Simulation summary

Compound	Space group	Case	Functional	Result
Ga3Sb3Te4Se2	P-1	-	r²SCAN	min. optical phonon freq. at Γ (imag. as negative) -61.94 1/cm
ScPt2Zn3	P6/mmm	-0.5% biaxial strain in the (0001) plane	GGA-PBEsol	min. optical phonon freq. at Γ (imag. as negative) 27.58 1/cm
AlSbO4	P2/c, #13	keeping the AlVO4 lattice	r²SCAN	min. optical phonon freq. at Γ (imag. as negative) 190.1 1/cm; average high-frequency dielectric constant 3.583; polarization-averaged long-wavelength refractive index 1.893
CaCu2SiSe2Te2	C2	-	PET-MAD-S 1.6 (machine-learned potential)	min. optical phonon freq. at Γ (imag. as negative) 41.02 1/cm